Computed values

interstitial Rh in amorphous ZrB2, relaxed from the largest voids, mean over sites by r2SCAN meta-GGA (remark: not checked against measurements; a learned potential made the glass) → incorporation energy with respect to bulk Rh -0.78 eV
monoclinic hafnia (space group P2_1/c), C substituting for O, charge +3, spin 1/2, on the O site with 3 Hf at a mean 2.08 Å, about C1 symmetry, nucleus: C with 2 O at 1.38 to 1.40 Å and 3 Hf at 2.31 to 2.63 Å, part of the defect and with the most spin by HSE06 hybrid DFT → smallest-magnitude principal component of the carbon-13 HFC tensor 32.6 MHz, ¹³C hyperfine principal value A_2 (intermediate in magnitude) 34.9 MHz, largest-magnitude principal value of the ¹³C hyperfine tensor 213 MHz, core contribution to A_iso(¹³C) -66.4 MHz
fluorinated bixbyite In2O3(111), with 3.4 F per nm², reaction In* + 3 F* + Sn(acac)2(g) → In vacancy + InF2(acac)(g) + SnF(acac)(g) at a top In atom (originally bonded to 3 O and 3 F), 1.78 nm² cell by HSE06-D3(BJ)//r2SCAN+rVV10 (remark: r2SCAN+rVV10 missed its lab check on which materials etch) → net reaction energy per atom removed 4.99 eV
the gas-phase reaction TeH(OMe) → TeH + OMe by ωB97M(2)//PBE0-D3(BJ) (remark: not checked against measurements; spin-orbit coupling is treated only roughly) → BDE at 298 K 204.1 kJ mol⁻¹
reaction CH3CHFCH3(g) + e⁻ → CH3CHF⁻(g) + CH3(g), parent molecule: 2-fluoropropane by CCSD(T)//ωB97X-D3(BJ) (remark: not checked against measurements) → thermochemical reaction threshold ΔE(0 K) 3.80 eV
unsupported 8-cation-layer (011) slab cleaved from ferroelectric o-Hf0.5Zr0.5O2 (Pca21), polar axis c, Hf and Zr in alternate planes, at +1.5% biaxial strain, with 1 × (OH⁻ added on the positive face and H⁺ added on the negative face) per 39 Å² cell by r2SCAN+rVV10 (remark: not checked against measurements) → percent change in the distance between cation planes 7 and 8 with respect to the bulk (counting from the positively polarized surface) -11.8 %
gas-phase negative ion formation via e⁻ + TaOCl → TaO + Cl⁻ by CCSD(T)//ωB97X-D3(BJ) (remark: not checked against measurements; a ground state's spin is unsure; lacks the spin-orbit correction) → thermochemical reaction threshold ΔE(0 K) 0.82 eV
dissociation of adsorbed I2 to 2 adsorbed I atoms on the Si termination of PtSi(011) (cell with b < a < c) by harmonic transition-state theory on RPBE//rev-vdW-DF2 (remark: no saddle, as the path falls straight to the products; a reactant or product has no intact minimum) → common logarithm of the rate constant of the back reaction in s⁻¹ per site, at 300 °C and unit coverages 3.4
single gas-phase pair of neutral Ni and Zr atoms, lowest electronic state found, relative to the separate atoms by scalar-relativistic LDA (remark: not checked against measurements) → pair interaction energy at an interatomic distance of 2 Å -4.930 eV
vapor-phase elimination of atomic O from OsO2Cl2 to give OsOCl2 by CCSD(T)//ωB97X-D3(BJ) (remark: not checked against measurements; some of this molecule's thresholds have a large triples correction) → D_0 4.74 eV
cubic magnesium oxide (MgO) (space group Fm-3m), Cd substituting for Mg, neutral, 1e20 defects/cm³, 300 K, relaxation-time approximation by HSE06 (partly with r2SCAN force constants) + T-matrix and Boltzmann transport (remark: the same calculation in r2SCAN missed its lab check) → vibrational frequency below which modes carry 50% of the phonon heat flux 6.8 THz, mean free path below which phonons carry 50% of the heat 25 nm
rhombohedral indium gallium zinc oxide (ZnInGaO4) (space group R3m), Au substituting for Zn, ordered model, charge +1, no free-carrier scattering, 1e20 defects/cm³, averaged over directions by HSE06 (partly with r2SCAN force constants) + T-matrix and Boltzmann transport (remark: the same calculation in r2SCAN missed its lab check on dopants that give free carriers; the real, disordered material conducts heat much less well) → κ_L (300 K, defect mass perturbation only) 19.1 W/(m K)
SiH2Cl2 adsorbate on the CoSi(100) slab with mixed Co–Si termination and a pre-existing Co adlayer of 20.5 atoms/nm², 1.17 nm² cell by RPBE//rev-vdW-DF2 (remark: the same calculation in rev-vdW-DF2 missed its lab check on clean surfaces; it may split as it lands) → adsorption energy E_ads (negative = bound) 0.31 eV
aqueous-phase Si–F bond cleavage by H2O in a SiH(SiH3)2–F cluster representing silicon after halogen etching, 3 further explicit waters, in pure water, associative path by DLPNO-CCSD(T)/CBS//B3LYP-D4 plus ωB97M-V/SMD solvation (remark: this method missed its lab check; in ωB97M-V/SMD it lies below a neighboring minimum, so is no barrier from that side) → Gibbs energy change at 25 °C on going from the separated reactants to transition state 1 (Si-O formation accompanied by 2 H transfers) 82.3 kJ mol⁻¹, Gibbs free energy of TS2 (Si–F bond cleavage with 2 H transfers) relative to the separated reactants at 25 °C 86.7 kJ mol⁻¹
Pt(111) + 0.9 Br nm⁻² (terrace), etch step *Pt + *Br → PtBr(g) (the Pt is an adatom, and takes Br from the terrace), 1.07 nm² cell by RPBE//r2SCAN+rVV10 (remark: not checked against measurements; another form of the site takes a further ligand with no barrier; its electronic state is in doubt; the saddle may be that of another motion) → activation energy E_a 0.07 eV, backward barrier from the adsorbed product state 0.59 eV
gaseous OsF⁺, quintet, cation of: osmium monofluoride by ωB97X-D3(BJ) → zero-point energy correction 0.046 eV, harmonic frequency 743 1/cm
substitutional copper on the indium site with additional hydrogen in the vicinity of the amorphous Al2O3/bixbyite In2O3(001) interface, 3.7 Å into the bixbyite In2O3 from interface 1 by r2SCAN meta-GGA (remark: one site in one model; not checked against measurements) → passivation reaction energy with respect to H2 molecules, with the Fermi level at midgap of bixbyite In2O3 (negative = exothermic) -1.67 eV
silica (SiO2), primary O recoil, α-quartz structure, bonded to 2 Si, 180-atom cell at 0 K, kicked along [0.1 0.09 -0.19 1], 54° from pointing at a bonded neighbour, on a line that passes 1.3 Å from the Si atom 1.0 Å ahead, one trajectory after a recoil of 15.7 eV by r2SCAN molecular dynamics → PKA displacement magnitude Δr(t = 27.39 fs) 2.22 angstrom, PKA displacement magnitude Δr(t = 41.02 fs) 2.52 angstrom, PKA displacement magnitude Δr(t = 62.54 fs) 3.02 angstrom, PKA displacement magnitude Δr(t = 92.5 fs) 3.29 angstrom, PKA displacement magnitude Δr(t = 141.25 fs) 3.24 angstrom, PKA displacement magnitude Δr(t = 208.75 fs) 3.10 angstrom
ferroelectric lithium niobate (space group R3c), Cr substituting for Nb by HSE06 hybrid DFT (remark: a charge may not be stable; this method missed its lab check on levels) → zero-phonon line (ZPL) for electron capture at q = -1 2.96 eV, lattice reorganization energy λ (e⁻ capture, initial q = -1) 1.42 eV, average phonon energy for electron capture in charge state -1 84 meV, Huang–Rhys factor (lower bound) for electron capture in the -1 charge state 17.0, classical electron capture barrier for charge state -1 0.41 eV, free-to-bound emission peak (radiative electron capture, initial q = -1) 1.53 eV
gaseous Fe(C2Me2)(CO)3⁺, cation of: (2-butyne)tricarbonyliron by ωB97M-V//ωB97X-D3(BJ) (remark: a ground state's spin is unsure) → spin multiplicity of the ground state 4
Li-substituted wurtzite ZnO, 8.33% on cation sites, with 4.17% of O sites vacant to compensate, stress-free, one quasi-random Zn44Li4O46 cell by r2SCAN+rVV10 (remark: this method missed its lab check) → high-frequency dielectric constant perpendicular to the c axis 4.20, extraordinary component of the high-frequency dielectric tensor, E ∥ c 4.37
m-ZrO2 (010) slab in vacuum (P21/c, 8 cation layers), bare by r2SCAN+rVV10 (remark: not checked against measurements) → eff. coordination no., cation layer 1 from the surface, avg. of both faces 5.2, eff. coordination no., cation layer 2 from the surface, avg. of both faces 6.5, eff. coordination no., cation layer 3 from the surface, avg. of both faces 6.6, eff. coordination no., cation layer 4 from the surface, avg. of both faces 6.7
orthorhombic TaRuTe4 (tantalum ruthenium telluride) (space group Pmn2_1), r2SCAN structure, axes a < b < c by HSE06 hybrid DFT (remark: without dispersion, so weakly bound layers or chains may lie too far apart) → product of bulk resistivity and electron mean free path for current along a, with constant mean free path 20.4 ×10⁻¹⁶ Ω m², product of bulk resistivity and electron mean free path for current along b, with constant mean free path 208 ×10⁻¹⁶ Ω m², ρλ along the c axis at constant λ 204 ×10⁻¹⁶ Ω m², resistivity × mean free path (constant MFP, based on direction-averaged conductivity) 51.0 ×10⁻¹⁶ Ω m²
dissociative ionization of gas-phase NiOCl by electron impact to give NiCl⁺ + O + 2e⁻ by r2SCAN-D4//ωB97X-D3(BJ) (remark: not checked against measurements) → thermochemical reaction threshold ΔE(0 K) 13.08 eV